Crystal & Symmetry & Case & Theory & Result \\
\hline
rhombohedral Al3O3(PO4) & R3m, rhombohedral & (11-20) slab, top layer AlO, then O, from the bulk band edges & HSE06 hybrid DFT & VBM depth below vacuum 9.0 eV \\
hexagonal HfCo3B2(10-11) surface & P6/mmm, hexagonal & top layer a half layer of Co, then B & r2SCAN meta-GGA & Δz of surface Co (positive away from the slab center) -0.27 Å \\
NiSi0.25Ge0.75 & Pnma, orthorhombic & chemically disordered alloy & r2SCAN meta-GGA & ΔHf -0.3 eV per atom \\
monoclinic V2O5(311) surface & C2/m, monoclinic & top layer O, then V and O & r2SCAN meta-GGA & γ_surf 0.3 J/m^2 \\